DFT results

r²SCAN with HSE06's shift run on amorphous tin zinc magnesium oxide (Sn0.7Zn0.25Mg0.05O1.7) (remark: a learned potential made the glass) finished: refractive index at a wavelength of 633 nm = 2.072
r²SCAN with HSE06's shift run on a-Se-Sb-Ge (35 at.% Sb and 8 at.% Ge, balance Se) (remark: a learned potential made the glass) finished: refractive index at a wavelength of 1550 nm = 3.347
r²SCAN with HSE06's shift run on a-Te-S-Ga (36 at.% S and 8 at.% Ga, balance Te) (remark: a learned potential made the glass) finished: refractive index at a wavelength of 1550 nm = 4.019
r²SCAN+rVV10 run on a-HfON (33.9 at.% Hf, 62.8 at.% O and 3.3 at.% N) (remark: a learned potential made the glass) finished: ρ = 9.719 g/cc, E-modulus = 156 GPa, average coordination number of the cations = 6.50, average bond length = 2.114 angstrom, E_form = -3.62 eV per atom